DFT results

Within RPBE, W diffusion along the Σ7 (21-30)[0001] symmetric tilt grain boundary in hcp Ru (remark: the same calculation in r2SCAN missed its lab check) is found to have a migration barrier of the W_Ru–V_Ru complex in the [0001] direction of 1.36 eV, a migration barrier of the W_Ru–V_Ru complex in the [45̄10] direction of 2.30 eV and a diffusion barrier of the W interstitial or interstitialcy along [0001] of 1.27 eV.